{"compound": "Ta3Mo5", "space_group": "Cmmm", "system": "neutral Mo-on-Ta antisite (site 1 of 2), 32-atom cell", "method": "r2SCAN", "density of states within about 0.4 eV of the Fermi energy [states/eV per atom]": 0.524}